Computed values

Calculations on orthorhombic IrRhPt₂O₈ in #47 with MACE-MPA-0 (machine-learned potential) yield a highest zone-centre vibration of the computed cell of 622.1 cm⁻¹. Calculations on BaPbLaPO6 in F-43m with RPBE yield a highest zone-centre vibration of the computed cell of 725.3 cm⁻¹.